Simulation summary

amorphous Ga2O3, Ga atom (bonded to 5 O; 3.66 Å from the defect) at interstitial H (charge -1; as H on metal; nearest metals Ga at 1.6 Å, Ga at 1.9 Å, Ga at 2.8 Å, Ga at 2.9 Å and Ga at 2.9 Å) by r2SCAN (remark: such values missed their lab check; a learned potential made the glass; usually not the lowest form at this charge) → NQCC C_Q for Ga-71 -13.1 MHz, asymmetry η_Q of the quadrupole coupling tensor 0.41
gallium zinc oxide (amorphous, 5 Ga per 1 Zn), Ga atom (bonded to 5 O; 3.90 Å from the defect) at an O vacancy holding one H (charge +1; as H on metal; the missing O was bonded to 2 Ga and 2 Zn; nearest metals Ga at 1.9 Å, Zn at 2.0 Å, Zn at 2.3 Å, Ga at 2.4 Å and Ga at 3.2 Å) by LAK on r2SCAN geometries (remark: such values missed their lab check; a learned potential made the glass; the sign means little, as η is near 1) → NQCC C_Q for Ga-71 27.8 MHz
amorphous InGaZnO4 (cooled at 270 K/ps), Ga atom (bonded to 4 O at 1.82 to 1.87 Å), defect-free, quenched sample 3 by LAK on r2SCAN geometries (remark: such values missed their lab check; a learned potential made the glass) → NQCC C_Q for Ga-71 8.4 MHz
amorphous In-Ga-Zn-O (In:Ga:Zn = 3:1:2), Ga atom (bonded to 5 O; 2.44 Å from the defect) at interstitial H (charge -1; as a hydroxyl; nearest metals Ga at 2.4 Å, In at 2.6 Å, Zn at 2.7 Å, In at 2.7 Å and In at 2.9 Å) by LAK on r2SCAN geometries (remark: such values missed their lab check; a learned potential made the glass; metals trap two of the electrons, and in HSE06 such forms are almost never as stable as charge +1; includes a lasting rearrangement of the glass) → NQCC C_Q for Ga-71 -32.1 MHz
amorphous In-Ga oxide (In:Ga = 1:5), Ga atom (with a share of the trapped electrons; neighbours O at 1.88, 1.92 and 2.02 Å; nearest metal Ga at 2.48 Å; 2.39 Å from the defect) at interstitial H (charge -1; as a hydroxyl; nearest metals Ga at 2.4 Å, Ga at 2.4 Å, In at 2.5 Å, In at 2.6 Å and Ga at 3.0 Å) by LAK on r2SCAN geometries (remark: such values missed their lab check; a learned potential made the glass; metals trap two of the electrons, and in HSE06 such forms are almost never as stable as charge +1) → NQCC C_Q for Ga-71 -25.1 MHz, asymmetry η_Q of the quadrupole coupling tensor 0.84
amorphous In-Ga-Zn-O (In:Ga:Zn = 2:1:1), Ga atom (bonded to 5 O at 1.86 to 2.33 Å), defect-free, quenched sample 6 by r2SCAN with semicore states (remark: such values missed their lab check; a learned potential made the glass) → NQCC C_Q for Ga-71 25.3 MHz
amorphous In-Ga-Zn-O (In:Ga:Zn = 1:2:1), Ga atom (bonded to 4 O; 3.63 Å from the defect) at an O vacancy (charge 0; the missing O was bonded to 1 In, 2 Ga and 1 Zn; nearest metals In at 1.4 Å, Ga at 1.8 Å, Zn at 2.5 Å, Ga at 2.5 Å and Ga at 3.5 Å) by LAK on r2SCAN geometries (remark: such values missed their lab check; a learned potential made the glass; the sign means little, as η is near 1) → NQCC C_Q for Ga-71 10.4 MHz
gallium zinc oxide (amorphous, 1 Ga per 1 Zn), Ga atom (bonded to 4 O and 1 H; to 4 O without the defect; 1.83 Å from the defect) at an O vacancy holding one H (charge -1; as H on metal; the missing O was bonded to 3 Ga; nearest metals Ga at 1.8 Å, Ga at 1.9 Å, Ga at 2.3 Å, Zn at 3.1 Å and Zn at 3.2 Å) by LAK on r2SCAN geometries (remark: such values missed their lab check; a learned potential made the glass; metals trap two of the electrons, and in HSE06 such forms are almost never as stable as charge +1; the sign means little, as η is near 1) → NQCC C_Q for Ga-71 -19.0 MHz
amorphous In-Ga-Zn-O (In:Ga:Zn = 1:1:4), Ga atom (bonded to 4 O; 3.52 Å from the defect) at an O vacancy holding two H (charge +2; as one H on metal and a hydroxyl; the missing O was bonded to 1 In and 3 Zn; nearest metals Zn at 1.9 Å, Zn at 2.0 Å, Zn at 2.4 Å, In at 2.6 Å and Ga at 3.1 Å) by LAK on r2SCAN geometries (remark: such values missed their lab check; a learned potential made the glass) → NQCC C_Q for Ga-71 15.5 MHz
indium gallium oxide (amorphous, 1 In per 2 Ga), Ga atom (bonded to 5 O at 1.84 to 2.13 Å), defect-free, quenched sample 1 by r2SCAN (remark: such values missed their lab check; a learned potential made the glass) → NQCC C_Q for Ga-71 -16.4 MHz, asymmetry η_Q of the quadrupole coupling tensor 0.44
amorphous In-Ga-Zn-O (In:Ga:Zn = 1:3:6), Ga atom (bonded to 4 O; 3.74 Å from the defect) at interstitial H (charge -1; as H on metal; nearest metals Zn at 1.6 Å, Ga at 2.4 Å, Zn at 2.8 Å, Zn at 2.9 Å and Zn at 3.0 Å) by r2SCAN (remark: such values missed their lab check; a learned potential made the glass; usually not the lowest form at this charge) → NQCC C_Q for Ga-71 -20.7 MHz, asymmetry η_Q of the quadrupole coupling tensor 0.78
indium gallium oxide (amorphous, 2 In per 1 Ga), Ga atom (bonded to 5 O; 3.88 Å from the defect) at interstitial H (charge -1; as a hydroxyl; nearest metals Ga at 2.3 Å, In at 2.6 Å, Ga at 2.7 Å, In at 3.0 Å and Ga at 3.5 Å) by HSE06 on r2SCAN geometries (remark: such values missed their lab check; a learned potential made the glass; it may ionize in a larger cell; metals trap two of the electrons, and in HSE06 such forms are almost never as stable as charge +1; includes a lasting rearrangement of the glass) → NQCC C_Q for Ga-71 -25.3 MHz
amorphous In-Ga-Zn-O (In:Ga:Zn = 1:4:1), Ga atom (bonded to 5 O; 3.36 Å from the defect) at an O vacancy holding one H (charge +1; as H on metal; the missing O was bonded to 1 In and 2 Ga; nearest metals Ga at 1.7 Å, Ga at 1.9 Å, In at 2.2 Å, Ga at 3.4 Å and In at 3.4 Å) by HSE06 on r2SCAN geometries (remark: such values missed their lab check; a learned potential made the glass) → NQCC C_Q for Ga-71 -13.8 MHz
amorphous In-Ga-Zn-O (In:Ga:Zn = 2:3:1), Ga atom (bonded to 4 O; 3.52 Å from the defect) at an O vacancy (charge +2; the missing O was bonded to 1 In and 2 Ga; nearest metals Ga at 2.2 Å, In at 2.3 Å, Ga at 2.4 Å, Ga at 3.4 Å and Zn at 3.5 Å) by HSE06 on r2SCAN geometries (remark: such values missed their lab check; a learned potential made the glass) → NQCC C_Q for Ga-71 9.6 MHz
amorphous In-Ga-Zn-O (In:Ga:Zn = 3:2:1), Ga atom (bonded to 5 O; 3.30 Å from the defect) at interstitial H (charge +1; as a hydroxyl; nearest metals In at 2.4 Å, In at 2.6 Å, Ga at 2.6 Å, Ga at 2.6 Å and Zn at 2.7 Å) by LAK on r2SCAN geometries (remark: such values missed their lab check; a learned potential made the glass) → NQCC C_Q for Ga-71 -13.4 MHz
amorphous In-Ga-Zn-O (In:Ga:Zn = 2:2:1), Ga atom (bonded to 5 O at 1.90 to 2.02 Å), defect-free, quenched sample 3 by r2SCAN with semicore states (remark: such values missed their lab check; a learned potential made the glass) → NQCC C_Q for Ga-71 10.7 MHz